MoRh₃Pt₄ (I4/mmm) | LAK | D(E) averaged from about 0.2 eV below to about 0.2 eV above E_F: 1.238 states/eV per atom
BaSrPBr (R3m) | N12 | volume: 33.6 Å^3/atom
Pd6Cu2Zn (Fmmm) | PET-OMat-S (machine-learned potential) (remark: without LO-TO splitting) | highest phonon wavenumber at q = 0 (without LO–TO splitting): 210 cm^-1
Zr4CoSe8 (C2/m) | PET-OMat-S (machine-learned potential) | lowest ω_opt(Γ) (< 0 if imaginary): 81.95 cm^-1